Calculated properties

Calculations on rhombohedral Ti3W4 (R-3m) with HSE12s yield a near-Fermi-level density of states (DOS, window half-width ≈ 0.2 eV) of 0.662 states/eV per atom.
With DFT-PBEsol, we obtain for Au-site Cu in tetragonal Sr2Au2Bi (P4/mbm) (1 in 12) a near-Fermi-level density of states (DOS, window half-width ≈ 0.4 eV) of 0.520 states/eV per atom.
With HISS, we obtain for orthorhombic V3SiC (Cmcm) a near-Fermi-level density of states (DOS, window half-width ≈ 0.2 eV) of 0.453 states/eV per atom.
In the lab, ZnSe (F-43m) shows a surface energy of 0.6 J/m² ((110) face, fracture energy, fracture experiments). With DFT (r2SCAN), we obtain for the tetragonal ZnSe (100) surface (P42/mnm) (10.3 Å film) a surface energy σ of 0.26 J m⁻².
With rVV10, we obtain for Zn substituting for Nb in 1T-NbSe2 (P-3m1) (1 in 9) a near-Fermi-level density of states (DOS, window half-width ≈ 0.4 eV) of 0.530 states/eV per atom.
With hybrid DFT (HSE06), we obtain for a two-dimensional crystal of trigonal CoTeS (P3m1) (4 layers) a near-Fermi-level density of states (DOS, window half-width ≈ 0.2 eV) of 0.325 states/eV per atom.
With DFT-PBEsol, we obtain for a neutral Sr vacancy defect in monoclinic SrCa2YSe4 (P2/m) (32-atom cell, from the pure elements) a ΔEf of 2.11 eV.
With optB88-vdW, we obtain for a neutral Te-on-Se antisite (site 2 of 4) in TaMo3Se4Te4 (P1) (24-atom cell, from the pure elements) (remark: doubtful: it includes the strain energy of another functional's geometry) a ΔEf of 0.99 eV.
With DFT-PBEsol, we obtain for the trigonal NiCu5 (11-20) surface (P-3m1) (6.3 Å film) a near-Fermi-level density of states (DOS, window half-width ≈ 0.2 eV) of 0.548 states/eV per atom, a spin polarization near EF of -21.54 % and a largest local spin magnetic moment μ_spin of 0.405 Bohr magnetons.
With DFT (r2SCAN), we obtain for a neutral Sb vacancy defect (site 1 of 3) in tetragonal Sr2CaPd3Sb4 (P-4m2) (30-atom cell, from the pure elements) a ΔEf of 1.01 eV.
With HISS, we obtain for Ni-site Fe in tetragonal SrNiGe3 (I4mm) (1 in 5) (remark: doubtful: the cell isn't fully relaxed) a near-Fermi-level density of states (DOS, window half-width ≈ 0.4 eV) of 0.259 states/eV per atom.
Calculations on orthorhombic Ca2ZrO4 (Pbam) with DFT (r2SCAN) yield a heat of formation of -3.50 eV atom⁻¹.
With HSE12s, we obtain for the (100) surface of ZrTaCoSi2 (I-4m2) (3.8 Å film) a magnetization M of 0.40 μB/atom.
With r2SCAN+rVV10, we obtain for Pd substituting for Ru in B2 RuAl (Pm-3m) (1 in 16) a ΔE_sub of -1.00 eV.
Calculations on monoclinic HgIrCl6 (C2) with r2SCAN+D3(BJ) yield an a-axis lattice constant of 6.463 Å, a length of lattice vector b of 11.24 Å, a cell parameter along the c axis of 5.954 Å, a mass density of 5.003 g cm⁻³, a ⟨dNN⟩ of 2.364 Å and a β angle of the conventional unit cell of 111.7 degrees.
Calculations on monoclinic Ti6V2CN3 (Cm) with hybrid DFT (HSE06) yield a near-Fermi-level density of states (DOS, window half-width ≈ 0.4 eV) of 0.444 states/eV per atom.